First-principles data

compound  symmetry  theory  Reuss-averaged bulk modulus B_R at 300 K (ML potential) [GPa]
Ba2Pb  Pnma  a learned potential, Reuss's bound at 300 K, on a structure that the potential relaxed and DFT didn't  19.8
Ga1 Si2 W5  I4/mcm  a learned potential, Reuss's bound at 300 K, on a structure that the potential relaxed and DFT didn't  252.3